{"formula": "theta-Al2O3", "sg": "C2/m", "case": "vacancy of Al next to a vacancy of O, charge 0, spin 1/2, on the Al site with 4 O at a mean 1.77 Å and the O site with 3 Al at a mean 1.83 Å, about Cs symmetry, nucleus: Al with 4 O at 1.75 to 1.81 Å, 3.13 Å from the atom with the most spin, mean of 2 alike", "xc": "DD-PBE0 on HSE06 geometries", "²⁷Al nuclear quadrupole coupling constant (NQCC) [MHz]": 5.85, "net spin within the atom's Voronoi cell [electrons]": -0.001}
{"formula": "wurtzite AlN", "case": "N on the Al site, charge +1, spin 1/2, about Cs symmetry, nucleus: Al with 4 N at 1.86 to 2.09 Å, 3.09 Å from the atom with the most spin, mean of 2 alike", "xc": "DD-PBE0 on HSE06 geometries", "²⁷Al nuclear quadrupole coupling constant (NQCC) [MHz]": 10.9, "net spin within the atom's Voronoi cell [electrons]": 0.005}